Computed values

When the Hf-Nb-Zn compound Hf2Nb2Zn (I4/mmm) is calculated with PBEsol + SOC, the superconducting transition temperature for μ* = 0.10 is 7.5 K and the superconducting transition temperature for μ* = 0.16 is 4.4 K.

We ran PBEsol + SOC on the Ti-Mn-Pt compound Ti3Mn2Pt (P4/mmm) and found that its superconducting transition temperature for μ* = 0.10 is 0.00 K and its superconducting transition temperature for μ* = 0.16 is 0.00 K.

When alpha-tungsten diphosphide is calculated with r2SCAN, the superconducting transition temperature for μ* = 0.10 is 0.68 K and the superconducting transition temperature for μ* = 0.16 is 0.00 K.

When the rhodium antimonide Rh2Sb (Pnma) is calculated with PBEsol + SOC, the superconducting transition temperature for μ* = 0.10 is 0.21 K and the superconducting transition temperature for μ* = 0.16 is 0.00 K.

We ran r2SCAN on eta-TiNi3 (P63/mmc) and found that its superconducting transition temperature for μ* = 0.10 is 0.00 K and its superconducting transition temperature for μ* = 0.16 is 0.00 K.

We ran PBEsol + SOC on the Ti-Ir-Ga compound TiIrGa (P-62m) and found that its superconducting transition temperature for μ* = 0.10 is 0.00 K and its superconducting transition temperature for μ* = 0.16 is 0.00 K.

We ran r2SCAN on the niobium aluminum phosphide Nb5AlP2 (I4/mcm) and found that its superconducting transition temperature for μ* = 0.10 is 2.9 K and its superconducting transition temperature for μ* = 0.16 is 0.85 K.

We ran r2SCAN on Ti2CdC MAX phase and found that its superconducting transition temperature for μ* = 0.10 is 0.00 K and its superconducting transition temperature for μ* = 0.16 is 0.00 K.

We ran r2SCAN on B2 YIn (Pm-3m) and found that its superconducting transition temperature for μ* = 0.10 is 0.00 K and its superconducting transition temperature for μ* = 0.16 is 0.00 K.

When the Y-Au compound YAu (Cmcm) is calculated with PBEsol + SOC, the superconducting transition temperature for μ* = 0.10 is 0.14 K and the superconducting transition temperature for μ* = 0.16 is 0.00 K.

When NiCuZn2 (P4/mmm) is calculated with r2SCAN, the superconducting transition temperature for μ* = 0.10 is 0.00 K and the superconducting transition temperature for μ* = 0.16 is 0.00 K.

When the Ca-Ga compound CaGa (Cmcm) is calculated with r2SCAN, the superconducting transition temperature for μ* = 0.10 is 1.5 K and the superconducting transition temperature for μ* = 0.16 is 0.61 K.